crystal & symmetry & method & remark & result \\
\hline
La2PtAu3Zn4 & P-4m2 & r2SCAN meta-GGA & - & average Bader volume per La atom 22.5 Å³; average Bader volume per Pt atom 24.1 Å³; average Bader volume per Au atom 25.8 Å³; average Bader volume per Zn atom 14.4 Å³ \\
rubidium potassium silver oxide Rb$_{2}$KAgO & P4/mmm, tetragonal & r2SCAN+rVV10 shifted to the HSE06 gap & - & n$_{o}$(589 nm) 2.23; refractive index for 589 nm light polarised parallel to the c-axis 2.19 \\
Zr-Fe-Ga compound Zr$_{3}$FeGa$_{3}$ & C2/m, monoclinic & r2SCAN meta-GGA & - & net magnetization 0.00 Bohr magnetons per atom \\
PrSO$_{4}$Cl & P2$_{1}$/c, monoclinic & r2SCAN meta-GGA & 4f levels left out & E above hull 0.0 meV per atom; density 4.24 g/cc \\
TaC$_{10}$N$_{2}$H$_{10}$Cl$_{4}$ & C2/m, monoclinic & r2SCAN+rVV10 & - & formation energy from the elements -0.34 eV/atom \\
TlMoOI4 & C2 & r2SCAN+U+rVV10 & - & nearest-neighbour Mo–O distance 1.72 angstrom; nearest-neighbour Mo–I distance 2.74 angstrom; nearest-neighbour Tl–I distance 3.50 angstrom \\
palladium aluminum silicide Pd$_{4}$AlSi & Pnma, orthorhombic & r2SCAN meta-GGA & - & electronic DOS at the Fermi energy 0.29 per eV per atom \\
Ag$_{4}$SiS$_{4}$ & C2, monoclinic & r2SCAN meta-GGA & - & nearest-neighbour Si–S distance 2.14 angstrom; nearest-neighbour Ag–S distance 2.50 angstrom \\